* Fe5Ni2 in C2/m, #12: PBEsol density of states within about 0.2 eV of the Fermi level 1.052 states/eV per atom, spin polarisation near the Fermi level -18.03 %, largest spin moment on one atom 2.368 μB
* ReSTe in R3m, #160, at 2 GPa: PBE+D3(BJ) density of states within about 0.2 eV of the Fermi level 0.719 states/eV per atom, mean Fermi velocity 3.364 10⁵ m/s
* Mn3Ni2AgP3 in Amm2, #38: PBEsol density of states within about 0.2 eV of the Fermi level 0.637 states/eV per atom, spin polarisation near the Fermi level -30.25 %, largest spin moment on one atom 2.211 μB
* Co2Pt3PdSi3 in Amm2, #38: r2SCAN density of states within about 0.2 eV of the Fermi level 0.230 states/eV per atom, spin polarisation near the Fermi level -50.39 %, largest spin moment on one atom 1.454 μB